First-principles data

## Ge dangling bond (backed by two Ge and one Si) with P in place of the Ge near the interface of SiO2 on relaxed Si0.25Ge0.75(001), at a depth of 0.5 Å in the Si0.25Ge0.75 from interface 2
r2SCAN results
remark: one site in one model; shallow levels aren't counted
stable charge state q for EF anywhere in the Si0.25Ge0.75 band gap: 0.00 e

## NbAl3 in No. 139, Bi substituting for Nb (BiNb), chemical-potential range limited by precipitation of the pure elements or by vacancies forming spontaneously, without other compounds as competing phases
r2SCAN results
remark: not checked against measurements
dissolution energy of Bi from bulk Bi (Nb-rich): 6.29 eV
dissolution energy of Bi from bulk Bi (Al-rich): 4.37 eV

## hydroxylated m-ZrO2(001) slab with 7.5 bridge-bonded OH per nm² of surface, N atom (in C12H29N3Ta; bonded to 2 C and Ta) of the adsorbed product of the step O-H* + Ta(NtBu)(NEt2)3 → O-Ta(NtBu)(NEt2)2* + HNEt2, surface concentration Γ = 0.93 nm⁻²
PBEsol ΔSCF on r²SCAN+rVV10 geometries results
remark: not checked against measurements; the product may have lower forms
core-level nitrogen 1s binding-energy shift relative to N bonded to 2 C and Ta in gaseous Ta(NtBu)(NEt2)3: -0.40 eV

## the reaction Mo(CH2CHCH2)Cp(CO)2* + O* → Mo(CH2CHCH2)Cp(CO)* + CO2* on Mo(110) precovered with 9.1 O per nm², 1.75 nm² cell
rev-vdW-DF2 results
remark: this method missed its lab check on clean surfaces' barriers; the barrier may be too high, as the path starts above the reactants' lowest state; a lower path, on which other bonds change too, may exist; no saddle, and the path may rise further
barrier along the proposed path, relative to the separately adsorbed reactants: 1.81 eV

## zinc-blende ZnS(110) with one H2S per outermost Zn, two thirds intact and one third as SH + H, surface S atom (bonded to H and Zn, and to In of the adsorbate; donating an H bond to S; 0.1 Å below the adsorbate-free surface's top heavy atom; one of 2 alike) beside the adsorbed product of the step S-H* + InMe3 → S-InMe2* + CH4, surface concentration Γ = 0.82 nm⁻²
PBEsol ΔSCF on r²SCAN+rVV10 geometries results
remark: its lab check passed, but had no case like this; the surface is metastable, as it has a lower form; the product may have lower forms
S 2p3/2 core-level binding energy (CLBE, from the surface's pre-adsorption vacuum level, aligned to one measured peak): 167.07 eV
ΔEB(S 2p3/2) relative to the substrate line: 0.60 eV

## 4H-SiC, Pt interstitial (Pt_{i}), 4H polytype, charge +2, atom: Pt with 3 C at 1.84 to 2.15 Å and 4 Si at 2.19 to 2.55 Å, part of the defect
r²SCAN ΔSCF results
remark: such values missed their lab check, which had only other elements
ΔEB(Pt 4f) relative to Pt_i (q = 0): 1.87 eV
initial-state component of the Pt 4f XPS chemical shift, referenced to the platinum interstitial in the 0 charge state: 2.06 eV
Pt 4f XPS shift due to final-state effects (referenced to interstitial platinum in the 0 charge state): -0.19 eV

## wurtzite GaN in No. 186, Pd substituting for Ga (PdGa), charge 0, spin 3/2, about C3v symmetry, nucleus: N with 4 Ga at 1.94 to 1.95 Å, 4.92 Å from the atom with the most spin, mean of 3 alike
r²SCAN on HSE06 geometries results
remark: in a test radical the isotropic part was over 25% off the all-electron value
a_iso(¹⁴N): 1.15 MHz
¹⁴N dipolar HFCC A_dip (A∥ = A_iso + 2A_dip): 0.32 MHz

## corundum (Al2O3), defect pair of C substituting for Al and Ga substituting for Al (CAl–GaAl), charge +3, spin 1, about C1 symmetry, nucleus: O with 4 Al at 1.89 to 2.05 Å, 4.49 Å from the atom with the most spin
HSE06 results
isotropic ¹⁷O HFCC: -17.3 MHz
¹⁷O dipolar hyperfine coupling T (A∥ = a_iso + 2T): -19.3 MHz
¹⁷O quadrupole coupling constant: -2.09 MHz
electric field gradient asymmetry parameter: 0.55
spin density integrated over the atom's Voronoi cell: 0.225 electrons
PAW-sphere s spin population of the atom: 0.006 electrons

## interstitially dissolved subsurface O in TiN(100), O: 1.4 at./nm², strongest-binding site ≤ 2.15 Å deep
rev-vdW-DF2 results
remark: a host atom moved far off its site
height of O relative to the top atomic plane of the clean surface: -0.02 Å
shortest O–N distance: 1.54 Å
shortest O–Ti distance: 2.15 Å
q_Bader(O): -1.02 e

## w-AlN, defect pair of Zr substituting for Al and a H interstitial (Zr_{Al}–H_{i}), charge -1, spin 1/2, about Cs symmetry, nucleus: Al with 4 N at 1.81 to 1.90 Å, 3.23 Å from the atom with the most spin, mean of 2 alike
PBEsol on HSE06 geometries results
spin density integrated over the atom's Voronoi cell: 0.014 electrons

## aqueous-phase Si-O bond breaking of the silylated oxide or low-k film cluster model Si(CH2Cl)(CH3)2-OSiH3 by HF, associative attack at 1 molar etchant, with 3 more water molecules included explicitly
LC-ωPBE-D3(BJ)/SMD//B3LYP-D4 results
remark: this method missed its lab check; the change with temperature is unreliable
log10 of the reaction rate per bond in 1/s from the Eyring equation at 80 °C with 1 M etchant: -4.2

## reaction AlH2(N(CH3)2)* → AlH(N(CH3)2)* + H* on Al/Cu-terminated η2-CuAl(001) (axes b < c < a)
r²SCAN+rVV10//rev-vdW-DF2 results
remark: the same calculation in rev-vdW-DF2 missed its lab check
ETS − EIS, with the adsorbed reactant as initial state: 0.69 eV
transition-state energy relative to the gas-phase reactant: -2.21 eV